Formula  Space group  System  Functional  Remark  Result
Nb3MnSi2Sn2  P-6m2  -  GGA-PBEsol  -  mean density of states in a window of roughly ±0.4 eV centred on E_F 0.506 states/eV per atom; spin polarization around the Fermi energy -8.79 %; largest atomic spin magnetic moment 1.763 μ_B
monoclinic In5BN5P  Cm, monoclinic  -  GGA-PBEsol  -  mean density of states in a window of roughly ±0.4 eV centred on E_F 0.038 states/eV per atom
orthorhombic Mn3B  Pnma, orthorhombic  at the lattice parameters of Mn3C  GGA-PBEsol  -  mean density of states in a window of roughly ±0.4 eV centred on E_F 1.089 states/eV per atom
orthorhombic V6MnCo  Cmmm, orthorhombic  -  HISS  -  mean density of states in a window of roughly ±0.4 eV centred on E_F 0.656 states/eV per atom
triclinic C12H12Br4CuN2  P-1, triclinic  biaxially strained by +1.6% in the (100) plane  r2SCAN+rVV10  doubtful: a missing or small moment may come from starting with too little spin, or none  mean density of states in a window of roughly ±0.4 eV centred on E_F 0.084 states/eV per atom
trigonal NbMo2O8  P-3m1, trigonal  -  TASK  -  mean density of states in a window of roughly ±0.4 eV centred on E_F 0.281 states/eV per atom
rhombohedral ordered Sn0.125Si0.875  R-3m, rhombohedral  -  GFN1-xTB (tight binding)  -  mean density of states in a window of roughly ±0.4 eV centred on E_F 0.286 states/eV per atom
tetragonal Ba6Bi3N2  I4/mmm, tetragonal  uniaxial strain ∥ [110]: +2%, transverse dimensions constant  r²SCAN  -  mean density of states in a window of roughly ±0.4 eV centred on E_F 1.214 states/eV per atom; total energy per atom referenced to zero strain 2.557 meV atom⁻¹; tension-positive uniaxial stress 0.990 GPa
ScCrO4  I41/amd  spins alternating (001) planes  GGA-PBEsol  -  mean density of states in a window of roughly ±0.4 eV centred on E_F 0.430 states/eV per atom; largest atomic spin magnetic moment 0.770 μ_B; ΔE vs. ferromagnetic start 29.83 meV per Cr atom
monoclinic ordered PdTe0.5Se1.5  Pc, monoclinic  biaxially strained by +1.5% in the (010) plane  HSE  -  mean density of states in a window of roughly ±0.4 eV centred on E_F 0.443 states/eV per atom
InSnBi  Pnma  +1% biaxial strain in the (010) plane  revTPSS  -  mean density of states in a window of roughly ±0.4 eV centred on E_F 0.547 states/eV per atom
Pd4Ni  R-3m  no spin  GGA-PBEsol  -  mean density of states in a window of roughly ±0.4 eV centred on E_F 1.919 states/eV per atom; relative energy E_rel (FM-initialized state taken as zero) 92.92 meV per Ni atom